Compound, Case, Functional, Remark, Result
H-terminated Si(110) (one H per surface Si atom), "etch step (*Si)(*SiH)2Si• + SF6(g) → (*Si)(*SiH)2SiF + SF5(g) (the dangling bond taking F from SF6), 1.25 nm² cell", transition-state theory on RPBE//r2SCAN+rVV10, r2SCAN+rVV10 missed its lab check on barriers; semilocal DFT tends to lower or remove radicals' barriers, "base-10 logarithm of the reaction rate in s⁻¹ per unoccupied site, starting from the gaseous reactant at 1 Torr and 25 °C -0.5; base-10 logarithm of the reaction rate in s⁻¹ per unoccupied site, starting from the gaseous reactant at 1 Torr and 250 °C 1.3; base-10 logarithm of the reaction rate in s⁻¹ per unoccupied site, starting from the gaseous reactant at 1 Torr and 600 °C 2.5"
α-cristobalite SiO2(101) with a single-silanol density of 4.9 nm⁻², "reaction O-Zr(NEtMe)2(OH)* + H2O → O-Zr(NEtMe)(OH)2* + HNEtMe (co-reactant's ligand exchange; following O-H* + Zr(NEtMe)4 → O-Zr(NEtMe)3* + HNEtMe and then O-Zr(NEtMe)3* + H2O → O-Zr(NEtMe)2(OH)* + HNEtMe; the grafted Zr is bonded to one O and one OH of the surface), 1.63 nm² cell", transition-state theory on HSE06-D3(BJ)//r2SCAN+rVV10 with a ωB97M-V cluster correction, r2SCAN+rVV10 missed its lab check on barriers, base-10 logarithm of the forward reaction rate (s⁻¹ per vacant site) for the gaseous reactant at 1 Torr and 300 °C 4.8; base-10 logarithm of the forward reaction rate (s⁻¹ per vacant site) for the gaseous reactant at 1 Torr and 400 °C 4.3; log10 of the first-order rate constant in s⁻¹ for barrier crossing from the adsorbed state at 100 °C 7.8; log10 of the first-order rate constant in s⁻¹ for barrier crossing from the adsorbed state at 200 °C 8.7; log10 of the first-order rate constant in s⁻¹ for barrier crossing from the adsorbed state at 300 °C 9.2; log10 of the first-order rate constant in s⁻¹ for barrier crossing from the adsorbed state at 400 °C 9.6